Calculations on an O atom (neighbours Zn at 1.89 Å (which has 4 O), Zn at 1.96 Å (4 O), In at 2.19 Å (6 O), In at 2.39 Å (6 O); 2.31 Å from the defect) with the most spin in its sphere at interstitial H (charge 0; as H on metal; nearest metals Zn at 1.8 Å, In at 2.0 Å, Zn at 3.1 Å, In at 3.1 Å and Zn at 3.1 Å) in amorphous In-Ga-Zn-O (In:Ga:Zn = 4:2:3) with LAK on r2SCAN geometries (remark: a learned potential made the glass; the structure isn't a minimum in HSE06; this form is never the stable one in HSE06) yield a ¹⁷O isotropic hyperfine coupling constant of -44.0 MHz, a ¹⁷O HFC tensor principal value of least magnitude of -5.0 MHz, an intermediate-magnitude principal value of the ¹⁷O hyperfine tensor of -5.0 MHz and a principal ¹⁷O HFCC (largest in magnitude) of -121 MHz.

Calculations on a Ta atom (bonded to 5 Cl, and to N of the surface) of intact adsorbed TaCl5 on amorphous Si3N4 with 4.3 NH2 and 4.3 NH per nm² (coverage 0.86 per nm²) with r2SCAN on r2SCAN+rVV10 geometries (remark: one small patch, and a learned potential made the glass; the surface is metastable, as it has a lower form; a bond of the surface opens) yield a ground-state QTAIM charge of Ta of 2.58 e.

Calculations on an O atom (neighbours Ga at 1.87 Å (which has 4 O), Ga at 2.04 Å (6 O), In at 2.08 Å (5 O)) in amorphous In-Ga-Zn-O (In:Ga:Zn = 1:4:1) (non-defective cell, melt-quench realization 2) with LAK ΔSCF on r2SCAN geometries (remark: not checked against measurements; a learned potential made the glass) yield an O 1s core-level shift (CLS) from the mean O binding energy in the pristine film of -0.18 eV.

With B3LYP-D4/C-PCM with no outer waters, we obtain for [Au(C2H8N2)(H2O)2]³⁺(aq) (square planar, singlet, ligand bound by 2 amine N; ligand, in any protonation state: ethylenediamine) a highest vibrational wavenumber in the harmonic approximation of 3714 cm-1.

Calculations on the aqueous cleavage of the Si-Si bond of SiH-Si under the dimer of a nine-atom cage cut from Si(100) and capped with H (a cluster model of silicon) by F⁻ (3 additional explicit water molecules, 1 M etchant, direct pathway without adduct formation) with LC-ωPBE-D3(BJ)/SMD//B3LYP-D4 (remark: this method missed its lab check; the change with temperature is unreliable) yield a per-bond log10 TST rate (rate in s⁻¹) for 1 M etchant at T = 80 °C of -9.2.

With PBE0-D3(BJ)//ωB97X-D3(BJ), we obtain for the gas-phase dissociative ionization e⁻ + Ni(MeCp)F → NiF + MeCp⁺ + 2 e⁻ (remark: not checked against measurements; a ground state's spin is unsure) a thermochemical threshold at 0 K of 11.54 eV.

With ωB97M-V/SMD//B3LYP-D4 with no outer waters, we obtain for the aqueous conversion of [Zr(OH)4(H2O)2] (distorted octahedral, singlet) to [Zr(OH)4(H2O)3] (capped octahedral, singlet) (balanced with H2O(l)) (remark: not checked against measurements) a standard Gibbs energy change (ΔG°, 25 °C) of 27.1 kJ/mol.

Calculations on Tc on Ga's site in monoclinic Ga2O3 (in its lowest form at each charge) with HSE06 hybrid DFT (remark: not checked against measurements) yield a double donor level (+/2+) above E_v of 0.86 eV, a rate of change with pressure of E_T − E_V for the (+2/+1) level of 1 meV/GPa and a pressure coefficient of E_C − ε(+2/+1) of 45 meV/GPa.

With HSE06 on r2SCAN+rVV10 geometries, we obtain for polar orthorhombic Hf0.5Zr0.5O2 (space group 29) with cation-site Fe at 12.5% and compensating O vacancies on 3.12% of the O sublattice (stress-free, single Hf14Zr14Fe4O62 special quasirandom structure, collective polarization reversal through the nonpolar tetragonal intermediate) (remark: not checked against measurements) a polarization switching barrier of 73.0 meV per formula unit.

With ωB97M-V//ωB97X-D3(BJ), we obtain for the gas-phase fragmentation pathway [MgI]⁺ → [I]⁺ + Mg (remark: not checked against measurements) an energy of dissociation at 0 K of 4.64 eV.

With DFT (PBEsol), we obtain for polar orthorhombic (Pca21) ZrO2 with Ge on 6.25% of the cation sites and uncompensated vacancies on 1.56% of the O sites (stress-free, one quasi-random Zr30Ge2O63 cell, single domain, axis 1 the long one and 3 along the polarization as counted from fluorite) (remark: not checked against measurements) an elastic modulus C11 of 323 GPa, an elastic modulus C22 of 346 GPa, an elastic modulus C33 of 340 GPa, an elastic modulus C23 of 117 GPa, an elastic modulus C13 of 99 GPa and an elastic modulus C12 of 126 GPa.

Calculations on the reaction Ta(N(CH3)2)5(NH2)* → Ta(N(CH3)2)5* + NH2* on N-terminated ε-TaN(10-11) with harmonic transition-state theory on r2SCAN+rVV10//rev-vdW-DF2 (remark: the same calculation in rev-vdW-DF2 missed its lab check on barriers) yield a log10(k_f/s⁻¹) at 200 °C of 4.2, a log10(k_f/s⁻¹) at 300 °C of 5.7, a log10(k_f/s⁻¹) at 400 °C of 6.7 and a log10 of the reverse reaction rate per site in s⁻¹ at unit coverages and 300 °C of -6.5.

Calculations on a Si atom (bonded to 4 Cl, and to 2 O of the surface) of intact adsorbed SiCl4 on amorphous InGaZnO4 with 6.9 OH per nm² (coverage 0.86 per nm²) with r2SCAN on r2SCAN+rVV10 geometries (remark: one small patch, and a learned potential made the glass; the surface is metastable, as it has a lower form; at best metastable, as a reacted form is lower) yield a ground-state QTAIM charge of Si of 2.97 e, a Q_Bader of Si (final state, incl. core-hole charge) of 2.40 e and an extra electrons in the adsorbate's Bader volumes with the core hole relative to the ground state (overestimate of charge transfer) of 0.41.

With RPBE//rev-vdW-DF2, we obtain for the reaction Co(tmeda)Cl2* + Al* → Co(tmeda)Cl* + AlCl* on Al/Co-terminated CoAl(110) (tmeda: tetramethylethylenediamine) (remark: may include the slab's own magnetism; the path may rise further; only an estimate, as no saddle converged; further bonds break past the saddle) a reaction barrier referenced to the separately adsorbed reactants of 0.62 eV.

With TASK, we obtain for V_N near the interfaces of Si3N4 on polar-terminated GaN (depth 3.9 Å in GaN, interface 1 = Ga-polar (0001) GaN meeting Si3N4, 4 Ga nearest neighbours) (remark: one site in one model; the same calculation in HSE06 missed its lab check) a U_eff (q = +2) of -0.17 eV, a U_eff (q = +1) of 2.51 eV and a U_eff (q = 0) of 0.31 eV.

With ωB97X-D3(BJ), we obtain for gaseous GeCl3I⁺ (doublet, cation of: trichloroiodogermane) a maximum Cl–Ge–I valence angle of 106 °.

Calculations on an O atom (bonded to 3 In; 3.17 Å from the defect) at an O vacancy (charge 0; the missing O was bonded to 3 In and 1 Ga; nearest metals Ga at 1.5 Å, In at 1.8 Å, In at 2.4 Å, In at 3.3 Å and Ga at 3.3 Å) in In-Ga-O in the amorphous phase (In:Ga at. ratio 3:1) with HSE06 on r2SCAN geometries (remark: such values missed their lab check; a learned potential made the glass) yield an oxygen-17 quadrupolar coupling C_Q of 5.75 MHz.

With r2SCAN meta-GGA, we obtain for a freestanding 0.45-nm-diameter nanowire oriented along the [010] direction of Ru2Si (space group Pnma, no. 62) (5 atoms per unit cell, composition Ru3Si2, T = 300 K, transport along the wire axis) (remark: not checked against measurements; magnetic here, unlike the bulk, perhaps spuriously; a lower magnetic state may have been missed) a ballistic electrical conductance for a chemical potential shift of -0.2 eV of 1.05 G₀, a ballistic electrical conductance for a chemical potential shift of -0.1 eV of 1.48 G₀, a ballistic electrical conductance for a chemical potential shift of +0.1 eV of 1.78 G₀ and a ballistic electrical conductance for a chemical potential shift of +0.2 eV of 2.10 G₀.

Calculations on gaseous Al(OH2) (name: aquaaluminium) with binary-encounter-Bethe (BEB) theory on Hartree-Fock orbitals with an ωB97M-V threshold (remark: not checked against measurements; a structure keeps a stray imaginary mode) yield a total electron-impact ionization cross section Q_ion(50 eV) of 8.40 Å², a total electron-impact ionization cross section Q_ion(70 eV) of 7.83 Å², a total electron-impact ionization cross section Q_ion(100 eV) of 6.94 Å², a total electron-impact ionization cross section Q_ion(200 eV) of 4.93 Å², a total electron-impact ionization cross section Q_ion(500 eV) of 2.71 Å² and a total electron-impact ionization cross section Q_ion(1000 eV) of 1.60 Å².

Calculations on a free pair of neutral chromium and osmium atoms (lowest-energy state found, with respect to the isolated atoms) with scalar-relativistic r2SCAN (remark: not checked against measurements; lacks spin-orbit coupling, which matters here) yield an E_int at R = 1 Å of 128.6 eV, an E_int at R = 1.1 Å of 75.12 eV, an E_int at R = 1.2 Å of 42.69 eV, an E_int at R = 1.3 Å of 23.15 eV, an E_int at R = 1.4 Å of 11.66 eV and an E_int at R = 1.5 Å of 5.089 eV.

Calculations on the reaction [C5H13O2Si]* + Ru(PhEt)(Et-chd) → [C5H13O2Si]Ru(PhEt)* + Et-chd (Ru(PhEt)(Et-chd) = (1-ethyl-1,4-cyclohexadiene)(ethylbenzene)ruthenium) at a full inhibitor layer of trimethoxy(propyl)silane (bound by Si(nPr)(OMe)3 + H* → SiC5H13O2* + CH4O; 2.8 per nm²), less one molecule per cell, on amorphous SiO2 with 4.1 OH per nm² (1.45 nm² cell) with HSE06-D3(BJ)//r2SCAN+rVV10 (remark: not checked against measurements; one patch of a glass that a learned potential made; the separated products may be too high; the slab has a lower form) yield an overall energy change of reaction from isolated reactants to isolated products of 2.31 eV.

With scalar-relativistic r2SCAN, we obtain for a free pair of neutral calcium and iodine atoms (lowest-energy state found, ratio of the interatomic potential to the unscreened nuclear repulsion) (remark: not checked against measurements) a screening function at an interatomic distance of 2 Å of 0.000334, a screening function at an interatomic distance of 2.2 Å of -0.000133 and a screening function at an interatomic distance of 2.4 Å of -0.000415.

Calculations on Cl migration by the interstitial mechanism in Mo (space group Im-3m) (at the highest saddle for diffusion in three dimensions, Cl next to 5 Mo) with r2SCAN meta-GGA (remark: rough, from a coarse k-mesh) yield an Ω_rel of 19.7 Å³.

Calculations on S at the coincidence interface of Mo(110) with bcc Ta(110) (one solute atom per 0.63 nm², matched at 9:8 surface cells, rotated by 19.5°, Ta strained by 1.1% and 1.1%) with RPBE (remark: not checked against measurements; an idealized interface, with no sites tried inside the Ta; an atom of the conductor has entered the other material) yield a solute binding energy at the most stable site relative to a substitutional site in bulk Mo, negative if bound of -2.10 eV.

Calculations on the band of the bend of SiH bonded to three Si (6 modes per cell) at the reacting site before the step Si-H* + Hf(NEtMe)4 → Si-Hf(NEtMe)3* + HNEtMe on Si(100)-(2×1), with one H on each dimer atom (1.2 nm² cell) with DFT (PBEsol) yield an intensity-weighted harmonic frequency ΣI_iω_i/ΣI_i of 582 cm-1.

Calculations on aqueous-phase scission of the gallium–phosphorus bond in Ga(OH)2(H2O)-PH2 (a molecular model for GaP) by the OH⁻ ion (1 further explicit water, etchant at 1 mol/L, an alternative to the lowest path found, hydrolysis) with LC-ωPBE-D3(BJ)/SMD//B3LYP-D4 (remark: this method missed its lab check; the metal has fewer neighbors than in many solids, so may react far more easily than its film; the metal may hold too few waters; with so few waters the separated reactants lie too high, so the etchant seems too reactive; ωB97M-V's barriers on metals are below measured ones) yield a largest free energy barrier at 25 °C measured from the reactants or any preceding minimum of 101.7 kJ/mol.

Calculations on a free pair of neutral carbon and yttrium atoms (lowest electronic state identified) with scalar-relativistic r2SCAN yield an energy of the HOMO with the atoms 0.125 Å apart of -4.37 eV, an energy of the HOMO with the atoms 0.15 Å apart of -4.38 eV, an energy of the HOMO with the atoms 0.2 Å apart of -4.43 eV, an energy of the HOMO with the atoms 0.25 Å apart of -4.33 eV, an energy of the HOMO with the atoms 0.3 Å apart of -4.17 eV and an energy of the HOMO with the atoms 0.35 Å apart of -4.00 eV.

With HSE06 ΔSCF on r2SCAN geometries, we obtain for Na on Zn's site next to interstitial H in wurtzite ZnO (space group P63mc) (charge 0, atom: O with 3 Zn at 1.92 Å and 1 Na at 2.18 Å, 2.2 Å from the defect) (remark: such values missed their lab check) a binding-energy shift of the O 1s photoemission peak from its position in the defect-free material of -0.73 eV.

Calculations on gaseous Te(SH)⁺ (triplet, cation of: (sulfanyl)tellurium) with ωB97X-D3(BJ) (remark: a ground state's spin is unsure) yield an ω_harm (mode 1 of 3, numbered by increasing wavenumber) of 446 cm-1, an ω_harm (mode 2 of 3, numbered by increasing wavenumber) of 754 cm-1 and an ω_harm (mode 3 of 3, numbered by increasing wavenumber) of 2683 cm-1.

With r2SCAN meta-GGA, we obtain for amorphous W2C with one added Mg atom (initial guess: largest voids, structure relaxed, mean across sites) (remark: this method missed its lab check; a learned potential made the glass; single hops understate the barrier to diffusion) a smallest single-jump activation barrier of 2.94 eV and a solution energy at the easiest hop's saddle against bulk Mg of 3.74 eV.

With r2SCAN+rVV10, we obtain for a slab of GaN(0001) passivated with OH on ¾ of its uppermost Ga atoms and H2O on the remaining ¼, after one-for-one replacement of OH by F to a coverage of 8.6 F/nm² (simulation cell with a 1.05 nm² cross-section parallel to the surface) (remark: the polar slab has an unscreened field; the starting surface has a lower form) an avg. Bader partial charge, added F on 1 Ga of -0.74 e and a mean length of the F-Ga bonds formed by added F with Ga coordination number 1 of 1.780 Å.

With rev-vdW-DF2, we obtain for an intralayer Mo interstitial in free-standing monolayer Janus 2H-MoSSe a thermodynamically stable charge state with the Fermi level at mid-gap of 0.00 e.